DFT results

r2SCANh run on SnZn7Cu16Ge8S32 [#81] finished: calculated band gap Eg = 1.28 eV
r2SCAN+rVV10 run on BiPt2Sb [#59] finished: calculated band gap Eg = 0.00 eV
HSE06 run on Zr2Th4BeCl12 [#2] finished: calculated band gap Eg = 1.22 eV
DD-r2SCANH with spin-orbit coupling run on orthorhombic LaYO3 [Pnma] finished: calculated band gap Eg = 7.32 eV